{"compound": "TiNb2As", "space_group": "I-4", "system": "(100) surface, 10.2 Å film", "method": "PBEsol+DMFT", "maximum PM-phase persistent d-shell moment [Bohr magnetons]": 0.268, "highest instantaneous on-site magnetic moment of the d electrons [Bohr magnetons]": 1.846, "mass enhancement factor": 1.162}